DFT results

Compound; System; Method; Remark; Result
amorphous HfO2 with 6.7 OH per nm²; "reaction [C6H4N3]* + Hf(NMe2)4 → NMe2* + [C6H4N3]Hf(NMe2)3* (Hf(NMe2)4 = tetrakis(dimethylamido)hafnium) at a full inhibitor layer of benzotriazole (bound by benzotriazole + OH* → C6H4N3* + H2O; 4.2 per nm²), 1.19 nm² cell, gas at 10 Pa"; transition-state theory on rev-vdW-DF2//r2SCAN+rVV10; "not checked against measurements; a product has no bond to the surface, and might desorb; from a constrained structure, not a true saddle; one patch of a glass that a learned potential made; with estimated vibrations"; "base-10 logarithm of the per-site net rate in s⁻¹ at 150 °C, assuming no competing reactions -30.6; base-10 logarithm of the per-site net rate in s⁻¹ at 250 °C, assuming no competing reactions -26.2; base-10 logarithm of the per-site net rate in s⁻¹ at 350 °C, assuming no competing reactions -23.2"
rutile SnO2(110), hydroxylated (terminal OH: 4.7 nm⁻², bridging OH: 4.7 nm⁻²); "reaction O-H* + MoO2Cl2 → O-MoO2Cl* + HCl at a full inhibitor layer of (dimethylamino)trimethylsilane (bound by SiMe3(NMe2) + H* → SiC3H9* + C2H7N; 2.3 per nm²), less one molecule per cell,, lateral cell area 1.29 nm², under 10 Pa of gas"; transition-state theory on rev-vdW-DF2//r2SCAN+rVV10; "not checked against measurements; sensitive to the slab's thickness; with estimated vibrations"; "base-10 logarithm of the per-site net rate in s⁻¹ at 250 °C, assuming no competing reactions -0.8; base-10 logarithm of the per-site net rate in s⁻¹ at 400 °C, assuming no competing reactions -0.7; base-10 logarithm of the per-site net rate in s⁻¹ at 550 °C, assuming no competing reactions -0.6"
amorphous Ta2O5 with 4.7 OH per nm², carrying the product of Ru(chd)(CO)3 → Ru(chd)(CO)2* + CO; reaction Ru(chd)(CO)2* + H2 → RuH(CO)2(chd·H)* (and then RuC8H10O2 leaves to the gas), 1.27 nm² cell, gas at 10 Pa; transition-state theory on HSE06-D3(BJ)//r2SCAN+rVV10; "not checked against measurements; a higher saddle may lie on the way; a lower path may exist; an upper limit; one patch of a glass that a learned potential made; the precursor's own reaction is doubtful; the saddle may be that of another motion; the slab has a lower form"; "base-10 logarithm of the per-site net rate in s⁻¹ at 150 °C, assuming no competing reactions -5.5; base-10 logarithm of the per-site net rate in s⁻¹ at 250 °C, assuming no competing reactions -3.7; base-10 logarithm of the per-site net rate in s⁻¹ at 350 °C, assuming no competing reactions -2.5; base-10 logarithm of the per-site net rate in s⁻¹ at 450 °C, assuming no competing reactions -1.6"
bare cubic TaN(100), distorted; "reaction Hf(NMe2)4 → C8H23HfN4* + H* (by C-H scission, on the surface's metal atoms; Hf(NMe2)4 = tetrakis(dimethylamido)hafnium) at a full inhibitor layer of aniline (bound by aniline → C6H6N* + ½ H2; 3.9 per nm²), less one molecule per cell,, 1.54 nm² cell, gas at 10 Pa"; transition-state theory on r2SCAN+rVV10; "not checked against measurements; from a constrained structure, not a true saddle; its electronic state is in doubt; the ideal slab's distortion is peculiar to this cell; with estimated vibrations"; "base-10 logarithm of the per-site net rate in s⁻¹ at 150 °C, assuming no competing reactions -8.1; base-10 logarithm of the per-site net rate in s⁻¹ at 250 °C, assuming no competing reactions -8.2; base-10 logarithm of the per-site net rate in s⁻¹ at 350 °C, assuming no competing reactions -8.3"
a-Si3N4 surface bearing 4.3 NH2 groups and 4.3 NH groups per nm²; "reaction Ru(acac)2(CO)2 → RuC12H14O6* (in which the surface's Si-N bond parts; Ru(acac)2(CO)2 = bis(acetylacetonato)dicarbonylruthenium), lateral cell area 2.33 nm², under 10 Pa of gas"; transition-state theory on r2SCAN+rVV10; "this method missed its lab check on sticking probabilities; its edge-sharing tetrahedra may be unusually reactive; one patch of a glass that a learned potential made; the product can fall back, so it assumes a further step that takes 1 s; the slab has a lower form"; "base-10 logarithm of the per-site net rate in s⁻¹ at 150 °C, assuming no competing reactions -10.2; base-10 logarithm of the per-site net rate in s⁻¹ at 250 °C, assuming no competing reactions -9.6; base-10 logarithm of the per-site net rate in s⁻¹ at 350 °C, assuming no competing reactions -10.5; base-10 logarithm of the per-site net rate in s⁻¹ at 450 °C, assuming no competing reactions -11.3"
bare Pt(111) slab; reaction Ru(cymene)(chd) → Ru(chd)* + cymene* (Ru(cymene)(chd) = (1,3-cyclohexadiene)(p-cymene)ruthenium), lateral cell area 1.07 nm², under 10 Pa of gas; transition-state theory on r2SCAN+rVV10; "this method missed its lab check on sticking probabilities; crowded by its periodic images; from a constrained structure, not a true saddle; its electronic state is in doubt; the adsorbed molecule has a nearly broken bond; the product can fall back, so it assumes a further step that takes 1 s; with estimated vibrations"; "base-10 logarithm of the per-site net rate in s⁻¹ at 150 °C, assuming no competing reactions 2.7; base-10 logarithm of the per-site net rate in s⁻¹ at 250 °C, assuming no competing reactions 2.3; base-10 logarithm of the per-site net rate in s⁻¹ at 350 °C, assuming no competing reactions 2.0; base-10 logarithm of the per-site net rate in s⁻¹ at 450 °C, assuming no competing reactions 1.8"
bare TiN(100); "reaction [C4H9S]* + InCp → C5H5* + [C4H9S]In (InCp = (cyclopentadienyl)indium) at a full inhibitor layer of butanethiol (bound by BuSH → C4H9S* + ½ H2; 5.6 per nm²), 1.78 nm² cell, gas at 10 Pa"; transition-state theory on r2SCAN+rVV10; "not checked against measurements; from a constrained structure, not a true saddle; the final products' energy is unknown; the reference layer relaxed to a lower form; with estimated vibrations"; "base-10 logarithm of the per-site net rate in s⁻¹ at 150 °C, assuming no competing reactions -40.0; base-10 logarithm of the per-site net rate in s⁻¹ at 250 °C, assuming no competing reactions -32.3; base-10 logarithm of the per-site net rate in s⁻¹ at 350 °C, assuming no competing reactions -27.0"
bare Cu(111) slab; "reaction CoCp(CO)2 → Co(CO)2* + C5H5* (CoCp(CO)2 = dicarbonyl(cyclopentadienyl)cobalt) at a full inhibitor layer of butanethiol (bound by BuSH → C4H9S* + ½ H2; 6.1 per nm²), lateral cell area 1.48 nm², under 10 Pa of gas"; transition-state theory on rev-vdW-DF2//r2SCAN+rVV10; "not checked against measurements; a structure isn't fully relaxed; from a constrained structure, not a true saddle; the final products' energy is unknown; the inhibitors move aside, over an unknown barrier; with estimated vibrations"; "base-10 logarithm of the per-site net rate in s⁻¹ at 150 °C, assuming no competing reactions -75.1; base-10 logarithm of the per-site net rate in s⁻¹ at 250 °C, assuming no competing reactions -60.9; base-10 logarithm of the per-site net rate in s⁻¹ at 350 °C, assuming no competing reactions -51.2"